r2SCAN run on Fe4Ge4Hf2Nb (Immm), ferromagnetic configuration finished: volume = 15.0 Å³ per atom
HISS run on Cu2Ni2RhTa (Imm2) finished: volume = 12.1 Å³ per atom